First-principles data

PBEsol predicts that randomly placed Cu atoms on Ir sites in Ir [Fm-3m] (5.8 per 100 lattice sites) has a shortest distance from Cu to the nearest Cu of 2.61 Å, a shortest distance from Cu to the nearest Ir of 2.67 Å and a shortest distance from Ir to the nearest Ir of 2.66 Å. PBEsol gives antisite mixing between the sublattices of Al3Cu2 [P-3m1, #164] (long-range atomic order 0.00, ordered limit 1, random limit 0) (remark: the lattice partly rebuilt itself on relaxing; a cell changed shape, which a film might not allow; not fully relaxed) a shortest distance from Cu to the nearest Cu of 2.36 Å, a shortest distance from Cu to the nearest Al of 2.34 Å and a shortest distance from Al to the nearest Al of 2.51 Å.